{"compound": "orthorhombic KCuZrF7", "space_group": "Cmcm, No. 63", "method": "r²SCAN+U", "convex hull distance ΔE_hull [meV atom⁻¹]": 4, "ρ_calc [g/cc]": 4.08}
{"compound": "tetragonal LaZrSb", "space_group": "P4/nmm, No. 129", "method": "r²SCAN+rVV10", "imaginary part of the interband dielectric function at 0.5 eV": 22, "imaginary part of the interband dielectric function at 0.75 eV": 25, "imaginary part of the interband dielectric function at 1 eV": 23, "imaginary part of the interband dielectric function at 1.25 eV": 22, "imaginary part of the interband dielectric function at 1.5 eV": 15, "imaginary part of the interband dielectric function at 2 eV": 13}
{"compound": "SrZrN2", "space_group": "I-42d", "method": "r²SCAN", "electron DOS effective mass [m_0]": 0.56, "CB effective density of states at 300 K [per cm³]": 1e+19, "energy separation between the two lowest conduction bands [eV]": 0.70, "m_h [m_0]": 1.4, "m_h* (DOS) [m_0]": 4.3, "effective valence band density of states (300 K) [per cm³]": 2.3e+20}
{"compound": "triclinic C16H16N2OS", "space_group": "P-1, No. 2", "method": "r²SCAN+rVV10", "EFG tensor eigenvalue V_zz for O [×10²¹ V/m²]": -15.0, "EFG asymmetry parameter η at the O site": 0.16, "absolute value of the nuclear quadrupole coupling constant of oxygen [MHz]": 9.27, "maximum oxygen nuclear quadrupole resonance (NQR) frequency [MHz]": 2.77, "EFG tensor eigenvalue V_zz for S [×10²¹ V/m²]": 20.3, "EFG asymmetry parameter η at the S site": 0.94}
{"compound": "C12H12N2O8S", "space_group": "P-1", "method": "r²SCAN+rVV10", "2p orbital population per N atom (occupied states)": 3.4, "normalized first moment of the occupied N 2p projected density of states about the VBM [eV]": -6.42, "3p orbital population per S atom (occupied states)": 1.2, "normalized first moment of the occupied S 3p projected density of states about the VBM [eV]": -5.66}
{"compound": "orthorhombic CeNiRu2B2", "space_group": "Cmmm, No. 65", "method": "r²SCAN", "volume per atom [Å³ per atom]": 12.5}
{"compound": "rhombohedral CuMnTeS", "space_group": "R3m, No. 160", "method": "r²SCAN", "absolute value of the nuclear quadrupole coupling constant of manganese [MHz]": 22.6, "maximum manganese nuclear quadrupole resonance (NQR) frequency [MHz]": 6.79, "EFG tensor eigenvalue V_zz for Te [×10²¹ V/m²]": -20.2, "EFG asymmetry parameter η at the Te site": 0.24, "EFG tensor eigenvalue V_zz for S [×10²¹ V/m²]": 1.24, "EFG asymmetry parameter η at the S site": 0.26}
{"compound": "tetragonal Ni2RhPt", "space_group": "I4/mmm, No. 139", "method": "r²SCAN", "CIELAB lightness": 88, "CIELAB a*": 1, "yellowness (b*)": 2, "CIELAB chroma C*": 2}